Co-Pd-Ni compound Co2Pd6Ni (Fmmm, No. 69) by MACE-MPA-0 (machine-learned potential) → V/N 14 Å^3/atom
yttrium iridium indium germanide (Y2Ir4InGe3) (P-4m2, No. 115) by HSEsol → electronic density of states near the Fermi level (within about 0.2 eV) 0.457 states/eV per atom
Rb2In2As2O (C2/m, No. 12) by HSE06+BSE → median optical excitation energy 3.711 eV
Fe2Se3O12 (P21/c) by DFT (PBEsol) (remark: not the ground state) → V/N 14 Å^3/atom
Ti-Cu-In compound Ti3Cu2In3 (P-62m, No. 189) by HSE06 hybrid DFT (remark: doubtful) → enthalpy of formation -0.2 eV atom⁻¹
InAl3As4 (Fmmm) by DFT (PBEsol) → lattice constant a 7.585 Å, unit cell dimension b 7.602 Å, unit cell dimension c 10.75 Å, density 5.308 g/cm³, average nearest-neighbor distance ⟨d_NN⟩ 2.637 Å
Al2B4As3PSb2 (Cm), +1.5% uniaxial strain along [010] by r2SCAN meta-GGA → effective mass of electrons 0.16 m_e
CH6F6N3As (R-3m, No. 166), at 3 GPa by r2SCAN+D3(BJ) → V/N 8 Å^3/atom